DFT results

* initially bare Ni(100), after adsorbing 1.0 H per nm², 0.96 nm² cell: r²SCAN+rVV10 pre-modification mean Bader charge of surface Ni that becomes bonded to 1 added H -0.01 e, mean Bader charge of surface Ni bonded to 1 added H, after modification 0.05 e, starting mean length of the surviving Ni–Ni back bonds at surface Ni to which 1 added H will be bonded 2.428 angstrom, mean Ni–Ni back-bond length after modification, intact back bonds of surface Ni bonded to 1 added H 2.435 angstrom
* gas-phase reaction BH2I → BH2 + I: CCSD(T)//PBE0-D3(BJ) (remark: not checked against measurements) reaction enthalpy for bond cleavage at 298 K 359.8 kJ mol⁻¹
* fcc Pt, point defect Mn_Pt: PBEsol (remark: this method missed its lab check) ΔE_f at a hydrostatic volume change ΔV/V_0 = -1.5% -55 meV, ΔE_f at a hydrostatic volume change ΔV/V_0 = +1.5% 47 meV, formation energy relative to the unstrained crystal at -2% biaxial strain in the (111) plane -43 meV, formation energy relative to the unstrained crystal at +2% biaxial strain in the (111) plane 68 meV, strain-induced shift in formation energy, uniaxial stress along [100], ε = -1% -6 meV, strain-induced shift in formation energy, uniaxial stress along [100], ε = +1% 6 meV
* a-GaZnO (Ga:Zn = 2:1), O atom (bonded to 1 Ga and 2 Zn; 3.15 Å from the defect) at an O vacancy (charge 0; the missing O was bonded to 1 Ga and 2 Zn; nearest metals Zn at 1.3 Å, Ga at 1.8 Å, Zn at 2.8 Å, Ga at 3.0 Å and Zn at 3.1 Å): r²SCAN (remark: such values missed their lab check; a learned potential made the glass; includes a lasting rearrangement of the glass) C_Q (e²qQ/h) of ¹⁷O -4.33 MHz, asymmetry η_Q of the quadrupole coupling tensor 0.77
* first transition state in the aqueous cleavage of the Si-O bond of Si(OH)F2-OH by H3PO4, 3 further explicit waters, etchant at 1 mol/L, associative path; at this point: Si-O forms: B3LYP-D4/C-PCM Si–O distance to the leaving group 1.614 angstrom, imag. freq. (abs. value) 138 cm^-1, length of the forming Si–O bond 2.262 angstrom, ∠(incoming group···central atom–leaving group) 86 degrees
* 2H-WSe2 [P63/mmc], P on W's site, with the pure elements as reservoirs: HSE06 (remark: a hybrid suits this metal reservoir poorly; not checked against measurements) E_form (E_F at midgap) 4.27 eV, q minimizing the formation energy E_f(q) at E_F = E_g/2 above the VBM -1 e, defect formation energy at the valence band maximum (q = 0) 4.52 eV, defect formation energy at the valence band maximum (q = -1) 5.03 eV
* LiCaGe2 [Pnma], r2SCAN structure, axes b < a < c: LAK + Boltzmann transport with a constant mean free path (remark: the same calculation in r2SCAN missed its lab check; so anisotropic that a polycrystal's value can lie far from the mean) apparent carrier concentration from the magnitude of the mean Hall coefficient at 295 K 0.822 ×10²² cm⁻³, Hall mobility per nm of mean free path at 295 K 2.58 cm²/(V s)
* hexagonal GaN, point defect Li_Ga, charge -1, spin 1/2, about C3v symmetry, nucleus: N with 4 Ga at 1.95 to 1.96 Å, 2.98 Å from the atom with the most spin, mean of 3 alike: PBEsol on HSE06 geometries isotropic ¹⁴N hfcc 2.85 MHz, nitrogen-14 anisotropic hyperfine parameter (A∥ − a)/2 2.62 MHz, ¹⁴N quadrupole coupling constant e²qQ/h 0.22 MHz, spin density integrated over the atom's Voronoi cell 0.049 electrons
* alpha-cristobalite SiO2 (101) surface, single silanol coverage 4.9 /nm², reaction O-SiMe3* + NH2 → O-SiMe2(CH2)* + NH3 (hydrogen abstraction by a radical; following O-H* + SiMe3(NMe2) → O-SiMe3* + HNMe2; the grafted Si is bonded to one O of the surface), 1.63 nm² cell: RPBE//r²SCAN+rVV10 (remark: not checked against measurements; depends on whether the radical takes a hydrogen bond) energy barrier measured from the adsorbed state 0.39 eV, transition state energy with respect to the isolated reactants 0.25 eV, backward barrier from the adsorbed products 0.59 eV
* Ir(111) with Ga in a quarter of its top layer: PBEsol (remark: the added element's arrangement is assumed) vacuum work function 5.29 eV
* bare Cu(111), surface Cu atom (bonded to 9 Cu, and to Cl of the adsorbate; level with the adsorbate-free surface's top heavy atom; one of 4 alike) beside reacted Si(nPr)Cl3 (split into C3H7Cl2Si (on Cu) and Cl (on Cu)), coverage 1.14 per nm²: RPBE ΔSCF on r²SCAN+rVV10 geometries (remark: its lab check passed, but had no case like this; other products may be lower) Fermi-referenced Cu 2p3/2 XPS binding energy calibrated to a single measured peak 932.58 eV, Cu 2p3/2 core-level shift with respect to the substrate line -0.23 eV
* AlNi [Pm-3m], point defect Rh_Al: PBEsol on r²SCAN geometries (remark: not checked against measurements) E_sol(Rh), μ_Rh = E_bulk(Rh), μ_Al = E_bulk(Al) 1.22 eV
* gas-phase reaction GaPh3 → GaPh2 + Ph: a collision-limit estimate on PBE0-D3(BJ) (remark: not checked against measurements) log10 of the upper limit to the high-pressure-limit rate constant (s⁻¹) at 200 °C -18.8, log10 of the upper limit to the high-pressure-limit rate constant (s⁻¹) at 300 °C -11.9, log10 of the upper limit to the high-pressure-limit rate constant (s⁻¹) at 400 °C -7.0
* ligand redistribution MoF6(g) + AlCl3(g) → MoClF5(g) + AlCl2F(g): PBE0-D3(BJ)//ωB97X-D3(BJ) (remark: not checked against measurements) enthalpy of reaction at 298 K 4.6 kJ mol⁻¹
* a-InGaZnO (In:Ga:Zn = 4:1:1), O atom (bonded to 4 In; 2.34 Å from the defect) at interstitial H (charge +1; as a hydroxyl; nearest metals In at 2.7 Å, In at 2.7 Å, In at 2.8 Å, In at 3.0 Å and In at 3.1 Å): LAK on r²SCAN geometries (remark: such values missed their lab check; a learned potential made the glass; the structure isn't a minimum in HSE06; includes a lasting rearrangement of the glass) C_Q (e²qQ/h) of ¹⁷O 3.09 MHz
* perovskite-phase CaZrO3, (111) film at -2% biaxial strain, space group P21/c, pseudocubic axes a ≤ b ≤ c: r²SCAN+rVV10 (remark: this method missed its lab check; r2SCAN+rVV10 missed a lab check of how strain shifts anatase's soft mode) polar soft-mode frequency ω_SM along a 99 cm^-1, soft-mode frequency ω_s in the b direction 202 cm^-1, soft-mode frequency along the c axis 202 cm^-1, relative weight of the soft mode in the phonon part of the permittivity (E ∥ a) 0.51, Δε_soft/ε_ion along b 0.15, soft-mode dielectric strength normalised to the sum over all polar phonons (E ∥ c) 0.15
* a-InGaZnO (In:Ga:Zn = 1:3:2), O atom (neighbours Zn at 1.88 Å (which has 4 O), Zn at 1.95 Å (4 O), In at 2.12 Å (5 O)), defect-free, quenched sample 2, 1 eV broadening, energy scale calibrated to ZnO's measured peak: LAK with a full core hole on r²SCAN geometries (remark: not checked against measurements; a learned potential made the glass) O K-edge absorption cross section at the 1st of 5 peaks 0.81 Mb, O K-edge XAS peak cross-section (peak 2 of 5) 0.60 Mb, oxygen K-edge X-ray absorption cross section at peak 3 of 5 0.72 Mb, cross section at the 4th of 5 maxima in the O K-edge XANES 0.69 Mb, cross section at the 5th of 5 maxima in the O K-edge XANES 0.46 Mb
* gas-phase reaction WO(OMe)4 → WO(OMe)3 + OMe: a collision-limit estimate on ωB97M(2)//PBE0-D3(BJ) (remark: not checked against measurements) log10 of the upper limit to the high-pressure-limit rate constant (s⁻¹) at 200 °C -21.5, log10 of the upper limit to the high-pressure-limit rate constant (s⁻¹) at 300 °C -14.4, log10 of the upper limit to the high-pressure-limit rate constant (s⁻¹) at 400 °C -9.4
* the reaction RhCp(CO)2* + O* → Rh(cyclo[CCHCHCHCH])(CO)2* + OH* on Rh(111): harmonic transition-state theory on rev-vdW-DF2 (remark: this method missed its lab check on barriers) log10 of the forward rate constant in s⁻¹ at 200 °C, per site at unit coverages 3.2, log10 of the forward rate constant in s⁻¹ at 300 °C, per site at unit coverages 4.8, log10 of the forward rate constant in s⁻¹ at 400 °C, per site at unit coverages 6.0
* hydrogenated amorphous silicon carbon nitride (SiCN:H) with 39 at.% H (model composition Si36N22C28H54), one NH3 molecule, at one cell's lowest site, centred 2.35 Å from the nearest atom of the undisturbed glass, closest contact N to H 2.24 Å, at rest: r²SCAN+rVV10 (remark: the glass is a bond-switching model) guest harm. vib. freq. (7th highest, glass fixed) 240 cm^-1, guest harm. vib. freq. (8th highest, glass fixed) 210 cm^-1, guest harm. vib. freq. (9th highest, glass fixed) 110 cm^-1, guest harm. vib. freq. (10th highest, glass fixed) 90 cm^-1, guest harm. vib. freq. (11th highest, glass fixed) 90 cm^-1
* indium-doped wurtzite AlN, 8.33% of cation sites, column-ordered along the c direction, stress-free, Al44In4N48 cell, single domain: r²SCAN (remark: not checked against measurements) C11 385 GPa, C12 135 GPa, C13 103 GPa, C33 375 GPa, C44 114 GPa
* gaseous TaOI2⁻, triplet, anion of: diiodooxotantalum: PBE0-D3(BJ)//ωB97X-D3(BJ) (remark: the singlet is spin-contaminated, so the true gap may differ much; a ground state's spin is unsure) electronic energy difference (singlet minus triplet) 0.13 eV
* wurtzite BeO, point defect Si_Be, neutral: PBEsol (remark: rough, as a distortion around the defect is nearly unstable) stretching force constant between silicon and each of its 2 nearest oxygen atoms 11.6 eV/Å², Si–O stretching force constant for the 3rd nearest O atom 9.0 eV/Å², Si–O stretching force constant for the 4th nearest O atom 2.2 eV/Å²
* aluminum–gadolinium co-doped tetragonal ZrO2 (P42/nmc), on 3.12% and 3.12% of cation sites respectively, with 1.56% of O sites vacant as compensation, stress-free, one quasi-random Zr30AlGdO63 cell: HSE06 (remark: the same calculation in r2SCAN+rVV10 missed its lab check) average clamped static dielectric constant 47.2, minimum principal value of the static relative permittivity tensor at fixed strain 19.8, middle principal static relative permittivity at fixed strain 55.6, ε_max^S (static, largest principal value) 66.2